Computed values

3C-SiC (space group F-43m), Ca on Si's site by DD-RSH-CAM => distance from the Ca atom to its nearest neighbour, C (charge +2) 2.27 Å, displacement of the Ca atom from the lattice site (charge +2) 0.01 Å, distance from the Ca atom to its nearest neighbour, C (charge +1) 2.25 Å, displacement of the Ca atom from the lattice site (charge +1) 0.01 Å, distance from the Ca atom to its nearest neighbour, C (charge 0) 2.24 Å, displacement of the Ca atom from the lattice site (charge 0) 0.18 Å